Computed values

Q: What does vdW-DF-cx give for triclinic BrCl3Hf2Se4 in P1 (remark: doubtful: it includes the strain energy of another functional's geometry)?
A: The energy of mixing from HfSe2Cl2 and HfSe2Br2 in the P-1 structure is 1.131 meV/atom.